r2SCAN+U predicts that Sr2HoMoO6 (P2_1/c) has a nearest neighbours (Mo–O) of 1.93 Å, a nearest neighbours (Ho–O) of 2.19 Å and a nearest neighbours (Sr–O) of 2.52 Å.
r2SCAN+U gives Li4Fe3Cr3Sn2O16 (P1) a nearest neighbours (Li–O) of 1.79 Å, a nearest neighbours (Cr–O) of 1.86 Å, a nearest neighbours (Fe–O) of 1.97 Å and a nearest neighbours (Sn–O) of 2.03 Å.
r2SCAN+rVV10 gives Y3GaSe6 (Cmc21) a nearest neighbours (Ga–Se) of 2.39 Å and a nearest neighbours (Y–Se) of 2.79 Å.
DFT (r2SCAN) gives ScZr2Zn5 (I4/mmm) a nearest neighbours (Sc–Zn) of 2.73 Å, a nearest neighbours (Zn–Zn) of 2.73 Å and a nearest neighbours (Zr–Zn) of 2.81 Å.
r2SCAN+rVV10 predicts that K2NdYS4 (P2/m) has a nearest neighbours (Y–S) of 2.77 Å, a nearest neighbours (Nd–S) of 2.84 Å and a nearest neighbours (K–S) of 3.15 Å.
r2SCAN+rVV10 predicts that Ba4Pd (P2/m) has a nearest neighbours (Ba–Pd) of 3.11 Å.
DFT (r2SCAN) gives Mn5PdPt6 (Immm) a nearest neighbours (Mn–Pt) of 2.68 Å and a nearest neighbours (Mn–Pd) of 2.75 Å.
DFT (r2SCAN) predicts that AgZnF5 (P-1) has a nearest neighbours (Zn–F) of 1.87 Å and a nearest neighbours (Ag–F) of 1.93 Å.
r2SCAN+rVV10 gives Rb2UO2S2 (C2/m) a nearest neighbours (U–O) of 1.83 Å, a nearest neighbours (U–S) of 2.72 Å and a nearest neighbours (Rb–O) of 2.85 Å.
r2SCAN+rVV10 gives CsYI4 (C2/c) a nearest neighbours (Y–I) of 2.95 Å and a nearest neighbours (Cs–I) of 3.72 Å.
r2SCAN+rVV10 gives Cs2Ag2SrI6 (C2/m) a nearest neighbours (Ag–I) of 2.72 Å, a nearest neighbours (Sr–I) of 3.23 Å and a nearest neighbours (Cs–I) of 3.83 Å.
r2SCAN+U gives RbCrMo2O8 (P-3) a nearest neighbours (Mo–O) of 1.72 Å, a nearest neighbours (Cr–O) of 1.96 Å and a nearest neighbours (Rb–O) of 3.08 Å.
DFT (r2SCAN) predicts that Ca3NiCu3 (C2/m) has a nearest neighbours (Ni–Cu) of 2.38 Å, a nearest neighbours (Cu–Cu) of 2.46 Å, a nearest neighbours (Ca–Cu) of 2.89 Å and a nearest neighbours (Ca–Ni) of 2.92 Å.
DFT (r2SCAN) gives RbHClF (Ima2) a nearest neighbours (H–F) of 1.00 Å, a nearest neighbours (H–Cl) of 1.80 Å and a nearest neighbours (Rb–F) of 3.06 Å.
DFT (r2SCAN) predicts that Cs2KPa2O7 (I4/mmm) has a nearest neighbours (Pa–O) of 2.02 Å, a nearest neighbours (K–O) of 3.05 Å and a nearest neighbours (Cs–O) of 3.14 Å.
r2SCAN+rVV10 predicts that AgMgSn2Te4 (P2/m) has a nearest neighbours (Mg–Te) of 2.96 Å, a nearest neighbours (Ag–Te) of 2.98 Å and a nearest neighbours (Sn–Te) of 3.09 Å.